DFT results

With harmonic transition-state theory on r²SCAN+rVV10//rev-vdW-DF2, we obtain for Al(iPr-amd)(CH3)2* → Al(CH3)2* + iPr-amd* on NiAl(100) (Al-terminated) (iPr-amd: N,N'-diisopropylacetamidinate) (remark: the same calculation in rev-vdW-DF2 missed its lab check on barriers) a log10(kf/s⁻¹) at 200 °C of 6.5, a log10(kf/s⁻¹) at 300 °C of 7.8, a log10(kf/s⁻¹) at 400 °C of 8.6, a log10 of the backward rate constant in site⁻¹ s⁻¹ at 300 °C and unit coverages of 1.8 and a log10 of the reaction probability per incident gas molecule at 300 °C of 0.0.